PBEsol on rescaled r2SCAN geometries run on NiAl (nickel monoaluminide) (space group Pm3̄m, no. 221), isolated 1.29 nm thick (100) slab, thickness 9 atomic layers, two Al-terminated surfaces, plus an ordered top-side N adlayer, areal density 6.1 at./nm², T = 300 K, I ∥ [011] (remark: not checked against measurements) finished: ballistic conductance per unit width G/W = 14.5 G₀/nm, ballistic conductance per unit area = 0.870 ×10¹⁵ S/m², bulk-normalized ballistic conductance per area = 0.843, conductivity normalised by its bulk value at the same constant τ = 0.723, fraction of the adsorbate-free film's ballistic conductance along the same lattice direction = 0.896